PET-MAD-S 1.6 (machine-learned potential) gives S_I (site 3 of 6) in monoclinic rhenium triiodide (ReI3) in P2_1/m, monoclinic (1 in 18) (remark: doubtful: it includes the strain energy of another functional's geometry) a substitution energy of 0.42 eV.

DFT-PBEsol gives a tetragonal LaAuO(101) slab in P4/nmm, tetragonal (10.6 Å film) an ionization energy of 3.98 eV.

DFT-HSE06 gives the (100) surface of YRh2B2C in I4/mmm (3.7 Å film) an electron work function of 4.08 eV.

DFT-PBEsol gives a monoclinic CaAs2(010) slab in P2_1/m, monoclinic (3.8 Å film) a surface energy γ of 0.69 J m⁻².

HSE03 predicts that tetragonal NaLiBeGeSe4 in I-4, tetragonal has an average electron effective mass of 0.68 m₀.

DFT-HSE06 gives the (001) surface of CrAsSe in P213 (9.0 Å film) a maximum local spin moment of 3.196 μ_B.

r²SCAN+rVV10 gives a trigonal Ru3Ir2Co(10-10) slab in P-3m1, trigonal (9.2 Å film) an electron work function of 4.89 eV.

DFT-r2SCAN gives monoclinic ordered Zr0.5Ti0.5Au3 in C2/m, monoclinic a lattice constant a of 8.729 angstrom, a lattice parameter b of 4.325 angstrom and a lattice parameter c of 8.604 angstrom.